gaseous Co(MeCp)2 (name: bis(methylcyclopentadienyl)cobalt) was studied in G0W0@ωB97X-D3(BJ)//ωB97X-D3(BJ) (remark: not checked against measurements), where its negative of the energy of occupied level 25 relative to vacuum, counted from the highest, degenerate levels grouped equals 14.6 eV, its negative of the energy of occupied level 26 relative to vacuum, counted from the highest, degenerate levels grouped equals 14.8 eV, its negative of the energy of occupied level 27 relative to vacuum, counted from the highest, degenerate levels grouped equals 16.6 eV, its negative of the energy of occupied level 28 relative to vacuum, counted from the highest, degenerate levels grouped equals 17.5 eV, its negative of the energy of occupied level 29 relative to vacuum, counted from the highest, degenerate levels grouped equals 17.8 eV and its negative of the energy of occupied level 30 relative to vacuum, counted from the highest, degenerate levels grouped equals 21.1 eV. An In atom (bonded to 5 O and 2 H; to 6 O without the defect; 1.96 Å from the defect) at an O vacancy holding two H (charge 0; as two H on metals; the missing O was bonded to 2 In and 1 Ga; nearest metals Ga at 2.0 Å, In at 2.0 Å, In at 2.2 Å, Ga at 3.2 Å and Ga at 3.4 Å) in amorphous mixed oxide of indium, gallium and zinc in the atomic proportions 3:2:1 was studied in LAK on r2SCAN geometries (remark: such values missed their lab check, which had only other elements; a learned potential made the glass), where its ¹¹⁵In NMR quadrupolar coupling parameter C_Q equals -154 MHz. A substrate-free layer, 3.02 nm thick, parallel to the (0001) plane of MoP in P-6m2 (19-atomic-layer slab, Mo termination on both surfaces, ordered H overlayer adsorbed on the upper one at a coverage of 5.5 atoms/nm²) was studied in DFT-r2SCAN (remark: not checked against measurements), where its E_ads per H atom (vs. ½ H2, negative = exothermic, ZPE excluded) equals -0.86 eV. Within HSE06 on r2SCAN+rVV10 geometries, wurtzite GaN alloyed with Sr and Si at 25% and 25% of the cation sites, respectively (zero pressure, single Ga24Sr12Si12N48 SQS realization, lowest switching path found with all atoms free to move independently, 48 f.u.) (remark: the saddle is unconfirmed) is found to have a theoretical energy band gap (at the transition state) of 2.13 eV.